With ωB97M-V/SMD//B3LYP-D4 with no outer waters, we obtain for the [SiO(C<sub>7</sub>H<sub>4</sub>O<sub>3</sub>)(OH)<sub>2</sub>]²⁻ dianion in the aqueous phase (tetrahedral, singlet, ligand bound by 1 phenolic O; ligand, in any protonation state: salicylate) a q<sub>IAO</sub>(Si) of 1.85 e, an intrinsic atomic orbital charge on the salicylate ligand of -1.48 e, an IAO group charge averaged over the hydroxide ligands of -0.57 e, an intrinsic atomic orbital (IAO) partial charge of the oxo ligand of -1.23 e and a highest IAO charge on any H atom of 0.408 e.